DFT results

compound; symmetry; system; method; result
lithium niobite (LiNbO2); P6_3/mmc, #194; +1% biaxial strain parallel to (0001); PBEsol; perpendicular strain ε_⊥ along the (0001) normal -0.343 %
TaW6; C2/m, #12; -2.4% biaxial strain parallel to (001); EAM (force field); "E_strain 30.33 meV/atom; ⟨σ_∥⟩ (tension positive) -12.74 GPa"
SiGe; Cm, #8; +3.6% biaxial strain parallel to (001); Tersoff (force field); volume 22 Å^3/atom
RbInMn2F10; Pmma, #51; -; PBE+U; heat of formation -2.8 eV atom⁻¹